PBE+D3 gives the (112̄0) surface of rhombohedral gallium aluminum antimonide (Ga₄AlSb₅) (space group No. 160) (thickness t = 6.5 Å) (remark: doubtful: it includes the strain energy of another functional's geometry) a surface energy σ of 0.67 J/m^2. optB88-vdW predicts that B2 PdAl(110) (space group No. 221) (thickness t = 8.6 Å) (remark: doubtful: it includes the strain energy of another functional's geometry) has a surface energy σ of 1.30 J/m^2. DFT (PBEsol) gives the (100) surface of orthorhombic nickel palladium silicide (NiPdSi₂) (space group No. 31) (thickness t = 5.1 Å) a surface energy σ of 1.72 J/m^2. DFT (PBEsol) predicts that B1 cerium monosulfide(110) (thickness t = 5.9 Å) has a surface energy σ of 1.39 J/m^2. WC gives the (100) surface of orthorhombic platinum nickel germanide (PtNiGe₂) (space group No. 31) (thickness t = 3.6 Å) (remark: doubtful: it includes the strain energy of another functional's geometry) a surface energy σ of 1.15 J/m^2. LAK predicts that orthorhombic AlB₂N₃(100) (space group No. 44) (thickness t = 8.2 Å) (remark: doubtful: it includes the strain energy of another functional's geometry) has a surface energy σ of 1.75 J/m^2. DFT-LDA predicts that rhombohedral Ga₂GeTe(112̄0) (space group No. 160) (thickness t = 6.2 Å) has a surface energy σ of 0.64 J/m^2. WC gives the (112̄0) surface of trigonal calcium beryllium arsenide (CaBe₂As₂) (space group No. 164) (thickness t = 5.8 Å) (remark: doubtful: it includes the strain energy of another functional's geometry) a surface energy σ of 0.92 J/m^2. r2SCAN meta-GGA predicts that tetragonal WGeSi(110) (space group No. 107) (thickness t = 11.6 Å) (remark: doubtful: it includes the strain energy of another functional's geometry) has a surface energy σ of 2.14 J/m^2. r2SCAN meta-GGA predicts that hexagonal W₂GeSi(112̄0) (space group No. 187) (thickness t = 6.3 Å) has a surface energy σ of 1.70 J/m^2. PET-OMat-S (machine-learned potential) predicts that rutile-type iridium(IV) oxide(001) (thickness t = 6.3 Å) has a surface energy σ of 2.17 J/m^2. PET-OMAD-S (machine-learned potential) gives tetragonal intermetallic Ir₂Cu(101) (space group No. 140) (thickness t = 8.8 Å) a surface energy σ of 1.67 J/m^2.